Calculations on BaMg2Fe2Cu2P4 (No. 107) with r2SCAN meta-GGA yield a largest atomic moment of 2.34 μB, a magnetisation of 0.00 T, a size of the spin polarisation at Fermi level of 0.00 % and a lead of parallel spins over the best other order of -109.9 meV per magnetic atom. With r2SCAN+rVV10, we obtain for the (111) surface of Mo3Co4ZnGe4 (I-42m) (no spin) (remark: may be polar) a surface energy of 2.7 J/m². Calculations on GaS2 (No. 4) with r2SCAN+rVV10 yield a formation energy of -0.5 eV per atom. Calculations on ThFeC (No. 131) (double counting: fixed, bands: pbesol, kelvin: 600) with PBEsol+DMFT at 600 K with a fixed double counting, paramagnetic yield a paramagnet's gap by DMFT of 0.0 eV, a mass enhancement by DMFT of 2.40, an electronic heat capacity coefficient γ by DMFT, per formula unit of 18.5 mJ/(mol K²), a paramagnet's largest lasting local moment along one axis by DMFT of 1.01 μB and a largest instantaneous local moment along one axis by DMFT of 2.01 μB. With r2SCAN meta-GGA, we obtain for a (100)-oriented K2SrTc2O5F2 surface (No. 11) a surface energy of 0.2 J/m². Calculations on Nb4Mn6CoSi (P-3m1) with DFT (PBEsol) yield a magnetic moment of 0.0 μB per atom. Calculations on Cs3RbGeSi3 (No. 218) with HSE06 hybrid DFT yield a theoretical least direct gap of 1.99 eV. Calculations on Ti5Si2O (No. 62) with r2SCAN meta-GGA yield a formation energy of -1.2 eV per atom. Calculations on Ti4Nb2Mn6In (R-3m) with r2SCAN meta-GGA yield a magnetic moment of 0.2 μB per atom. Calculations on Co2Ti3N3 (No. 139) with r2SCAN meta-GGA yield a largest atomic moment of 1.78 μB, a magnetisation of 0.49 T, a size of the spin polarisation at Fermi level of 15 % and a lead of parallel spins over the best other order of 8 meV per magnetic atom. With r2SCAN+U, we obtain for NiTe2O5 (No. 62) a density of 5.68 g/cm³ and an energy above competing phases of 8 meV/atom. Experiment gives it a density of 5.71 g/cm³ (single crystal). With r2SCAN meta-GGA, we obtain for rock-salt zirconium(IV) carbide (No. 225) a formation energy of -1.0 eV per atom. In the lab, it shows a formation enthalpy of -192 kJ/mol. Calculations on CoWO3(BO3) (No. 11) with r2SCAN+U yield a largest atomic moment of 3.03 μB, a magnetisation of 0.00 T and a lead of parallel spins over the best other order of -15.1 meV per magnetic atom. Calculations on InGe3N3 (No. 15) with r2SCAN meta-GGA yield a theoretical least direct gap of 0.32 eV. With r2SCAN meta-GGA, we obtain for the (010) surface of Ti5Mn8 (Cm) a work function of 4.0 eV. With r2SCAN meta-GGA, we obtain for Mn3GeC (No. 221) a density of 6.48 g/cm³, an energy above competing phases of 53 meV/atom, a cohesive energy of 4.33 eV/atom and a states at Fermi level of 0.67 per eV per atom. With r2SCAN+rVV10, we obtain for WSb2Se5 (No. 149) a theoretical least direct gap of 0.72 eV. With r2SCAN+U, we obtain for dicalcium ferrite (No. 164) a density of 3.93 g/cm³. In the lab, Ca2Fe2O5 (Pnma) shows a density of 4 g/cm³. With r2SCAN meta-GGA, we obtain for Rh2FeAl (No. 123) a magnetic moment of 1.1 μB per atom. With HSE06 hybrid DFT, we obtain for Ni3CoO4 (No. 166) a theoretical least direct gap of 4.31 eV, a density of 6.73 g/cm³ and an energy above competing phases of 10 meV/atom. Calculations on Te2O4I (P-1) with r2SCAN+rVV10 yield a formation energy of -0.9 eV per atom. With r2SCAN meta-GGA, we obtain for the (10-14) surface of Sc2GeTe (R-3m) a surface energy of 0.7 J/m². Calculations on NbFe2Rh3 (No. 99) with r2SCAN meta-GGA (remark: the magnetic order is undecided) yield a magnetic moment of 1.0 μB per atom. Calculations on Rb6NiPd2Cr6Te12 (No. 69) with HSE06 hybrid DFT yield a mean altermagnetic splitting in HSE06 of 0.133 eV.